An O atom (bonded to 1 In and 2 Ga; 2.79 Å from the defect) at interstitial H (charge -1; as a hydroxyl; nearest metals Zn at 2.5 Å, Ga at 2.6 Å, In at 2.7 Å, Zn at 2.8 Å and Ga at 3.0 Å) in amorphous InGaZnO4 with a low mass density of 5.53 g cm⁻³ was studied in DFT (r2SCAN) (remark: not checked against measurements; a learned potential made the glass; the structure isn't a minimum in HSE06; metals trap two of the electrons, and in HSE06 such forms are almost never as stable as charge +1; includes a lasting rearrangement of the glass; without the cell's charged background, about 0.2 eV higher per unit of positive charge; with the core hole its sign may differ), where its initial-state ΔBE(O 1s) vs. the O mean in the defect-free film equals 0.44 eV and its defect-induced initial-state shift in the O 1s binding energy of the same atom equals 0.18 eV.

Within DFT (r2SCAN), an O atom (bonded to 1 In and 2 Ga; 2.75 Å from the defect) at an O vacancy (charge 0; the missing O was bonded to 2 In and 2 Ga; nearest metals Ga at 1.5 Å, In at 1.9 Å, In at 2.3 Å, Ga at 2.5 Å and Ga at 3.4 Å) in In-Ga-O in the amorphous phase (In:Ga at. ratio 1:2) (remark: not checked against measurements; a learned potential made the glass; with the core hole its sign may differ) is found to have an initial-state ΔBE(O 1s) vs. the O mean in the defect-free film of -0.07 eV and a defect-induced initial-state shift in the O 1s binding energy of the same atom of -0.07 eV.

Within DFT (r2SCAN), an O atom (bonded to 1 In and 2 Ga; 2.61 Å from the defect) at interstitial H (charge -1; as a hydroxyl; nearest metals Ga at 2.6 Å, Ga at 2.6 Å, In at 2.8 Å, Ga at 3.1 Å and Ga at 3.1 Å) in In-Ga-O in the amorphous phase (In:Ga at. ratio 1:5) (remark: not checked against measurements; a learned potential made the glass; metals trap two of the electrons, and in HSE06 such forms are almost never as stable as charge +1; without the cell's charged background, about 0.2 eV higher per unit of positive charge; with the core hole its sign may differ) is found to have an initial-state ΔBE(O 1s) vs. the O mean in the defect-free film of -0.05 eV and a defect-induced initial-state shift in the O 1s binding energy of the same atom of 0.20 eV.

An O atom (bonded to 2 In and 1 Ga; 3.08 Å from the defect) at interstitial H (charge -1; as a hydroxyl; nearest metals Ga at 2.5 Å, Ga at 2.6 Å, In at 2.8 Å, Ga at 3.1 Å and Ga at 3.1 Å) in a-InGaZnO (In:Ga:Zn = 2:1:1) was studied in DFT (r2SCAN) (remark: not checked against measurements; a learned potential made the glass; it may ionize in a larger cell; metals trap two of the electrons, and in HSE06 such forms are almost never as stable as charge +1; includes a lasting rearrangement of the glass; without the cell's charged background, about 0.2 eV higher per unit of positive charge; with the core hole its sign may differ), where its initial-state ΔBE(O 1s) vs. the O mean in the defect-free film equals 0.51 eV and its defect-induced initial-state shift in the O 1s binding energy of the same atom equals 0.09 eV.

An O atom (of a hydroxyl; neighbours In at 2.15 Å (which has 5 O), In at 2.17 Å (6 O), In at 2.35 Å (5 O); H at 0.986 Å; 0.99 Å from the defect) at interstitial H (charge -1; as a hydroxyl; nearest metals In at 2.4 Å, In at 2.5 Å, In at 2.6 Å, In at 2.7 Å and In at 2.9 Å) in a-InGaZnO (In:Ga:Zn = 10:1:1) was studied in DFT (r2SCAN) (remark: not checked against measurements; a learned potential made the glass; the structure isn't a minimum in HSE06; it may ionize in a larger cell; metals trap two of the electrons, and in HSE06 such forms are almost never as stable as charge +1; includes a lasting rearrangement of the glass; without the cell's charged background, about 0.2 eV higher per unit of positive charge; with the core hole its sign may differ), where its initial-state ΔBE(O 1s) vs. the O mean in the defect-free film equals 1.20 eV and its defect-induced initial-state shift in the O 1s binding energy of the same atom equals 1.07 eV.

An O atom (neighbours Ga at 1.81 Å (which has 4 O), Zn at 1.90 Å (4 O), Zn at 1.91 Å (4 O); 3.33 Å from the defect) at an O vacancy holding one H (charge +1; as H on metal; the missing O was bonded to 3 In and 1 Zn; nearest metals In at 1.9 Å, Zn at 2.0 Å, In at 2.5 Å, In at 3.1 Å and Zn at 3.5 Å) in a-InGaZnO (In:Ga:Zn = 4:2:3) was studied in DFT (r2SCAN) (remark: not checked against measurements; a learned potential made the glass; without the cell's charged background, about 0.2 eV higher per unit of positive charge; with the core hole its sign may differ), where its initial-state ΔBE(O 1s) vs. the O mean in the defect-free film equals -0.27 eV and its defect-induced initial-state shift in the O 1s binding energy of the same atom equals -0.65 eV.

Within DFT (r2SCAN), an O atom (bonded to 1 Ga and 3 Zn; 3.46 Å from the defect) at interstitial H (charge -1; as H on metal; nearest metals Zn at 1.6 Å, Zn at 2.7 Å, Zn at 2.8 Å, Zn at 3.0 Å and Zn at 3.2 Å) in Ga-Zn-O in the amorphous phase (Ga:Zn at. ratio 1:5) (remark: not checked against measurements; a learned potential made the glass; usually not the lowest form at this charge; includes a lasting rearrangement of the glass; without the cell's charged background, about 0.2 eV higher per unit of positive charge; with the core hole its sign may differ) is found to have an initial-state ΔBE(O 1s) vs. the O mean in the defect-free film of 0.36 eV and a defect-induced initial-state shift in the O 1s binding energy of the same atom of 0.01 eV.

Within DFT (r2SCAN), an O atom (bonded to 3 In and 1 Ga; 3.80 Å from the defect) at interstitial H (charge -1; as a hydroxyl; nearest metals Ga at 2.7 Å, Zn at 2.7 Å, In at 2.9 Å, In at 2.9 Å and In at 3.1 Å) in a-InGaZnO (In:Ga:Zn = 2:2:1) (remark: not checked against measurements; a learned potential made the glass; metals trap two of the electrons, and in HSE06 such forms are almost never as stable as charge +1; without the cell's charged background, about 0.2 eV higher per unit of positive charge; with the core hole its sign may differ) is found to have an initial-state ΔBE(O 1s) vs. the O mean in the defect-free film of -0.58 eV and a defect-induced initial-state shift in the O 1s binding energy of the same atom of -0.20 eV.

Within DFT (r2SCAN), an O atom (bonded to 3 In and 1 Zn; 2.97 Å from the defect) at an O vacancy holding one H (charge +1; as H on metal; the missing O was bonded to 3 In and 1 Zn; nearest metals In at 2.0 Å, In at 2.3 Å, In at 2.5 Å, Zn at 2.6 Å and Zn at 2.6 Å) in In-Zn-O in the amorphous phase (In:Zn at. ratio 1:1) (remark: not checked against measurements; a learned potential made the glass; without the cell's charged background, about 0.2 eV higher per unit of positive charge; with the core hole its sign may differ) is found to have an initial-state ΔBE(O 1s) vs. the O mean in the defect-free film of -0.22 eV and a defect-induced initial-state shift in the O 1s binding energy of the same atom of -0.22 eV.

Within DFT (r2SCAN), an O atom (neighbours Ga at 1.85 Å (which has 4 O), In at 2.14 Å (4 O), Zn at 2.14 Å (4 O), Zn at 2.16 Å (5 O); 2.4 Å from the defect) at an O vacancy (charge +2; the missing O was bonded to 1 In, 1 Ga and 2 Zn; nearest metals In at 2.4 Å, Zn at 2.5 Å, Zn at 2.8 Å, Ga at 3.0 Å and Ga at 3.3 Å) in amorphous In-Ga-Zn oxide (In:Ga:Zn = 1:3:2) (remark: not checked against measurements; a learned potential made the glass; without the cell's charged background, about 0.2 eV higher per unit of positive charge; with the core hole its sign may differ) is found to have an initial-state ΔBE(O 1s) vs. the O mean in the defect-free film of 0.61 eV and a defect-induced initial-state shift in the O 1s binding energy of the same atom of 0.65 eV.

An O atom (neighbours Ga at 1.81 Å (which has 4 O), Ga at 1.89 Å (5 O), Zn at 2.07 Å (5 O), Zn at 2.43 Å (5 O); 2.55 Å from the defect) at an O vacancy holding one H (charge -1; as H on metal; the missing O was bonded to 1 In, 2 Ga and 1 Zn; nearest metals Ga at 1.6 Å, In at 1.8 Å, Ga at 2.1 Å, Zn at 2.6 Å and Zn at 3.6 Å) in a-InGaZnO (In:Ga:Zn = 1:2:1) was studied in DFT (r2SCAN) (remark: not checked against measurements; a learned potential made the glass; metals trap two of the electrons, and in HSE06 such forms are almost never as stable as charge +1; without the cell's charged background, about 0.2 eV higher per unit of positive charge; with the core hole its sign may differ), where its initial-state ΔBE(O 1s) vs. the O mean in the defect-free film equals -0.75 eV and its defect-induced initial-state shift in the O 1s binding energy of the same atom equals -0.53 eV.

Within DFT (r2SCAN), an O atom (bonded to 1 In, 1 Ga and 1 Zn; 2.60 Å from the defect) at an O vacancy (charge +2; the missing O was bonded to 1 In and 2 Ga; nearest metals Ga at 2.6 Å, In at 2.7 Å, Ga at 2.8 Å, Zn at 3.3 Å and Ga at 3.3 Å) in a-InGaZnO (In:Ga:Zn = 2:1:2) (remark: not checked against measurements; a learned potential made the glass; without the cell's charged background, about 0.2 eV higher per unit of positive charge; with the core hole its sign may differ) is found to have an initial-state ΔBE(O 1s) vs. the O mean in the defect-free film of 0.09 eV and a defect-induced initial-state shift in the O 1s binding energy of the same atom of 0.20 eV.

An O atom (bonded to 1 In and 3 Zn; 3.42 Å from the defect) at an O vacancy (charge +2; the missing O was bonded to 1 In and 3 Zn; nearest metals Zn at 1.7 Å, In at 2.0 Å, Zn at 2.6 Å, Zn at 3.1 Å and Zn at 3.2 Å) in In-Zn-O in the amorphous phase (In:Zn at. ratio 1:3) was studied in DFT (r2SCAN) (remark: not checked against measurements; a learned potential made the glass; without the cell's charged background, about 0.2 eV higher per unit of positive charge; with the core hole its sign may differ), where its initial-state ΔBE(O 1s) vs. the O mean in the defect-free film equals 0.36 eV and its defect-induced initial-state shift in the O 1s binding energy of the same atom equals 0.06 eV.